Simulation summary

crystal  symmetry  system  method  calculated direct band gap [eV]
trigonal lithium tin fluoride (Li<sub>2</sub>SnF<sub>6</sub>)  P-31m  using the Li<sub>2</sub>PbF<sub>6</sub> cell parameters  HSE06 hybrid DFT  7.774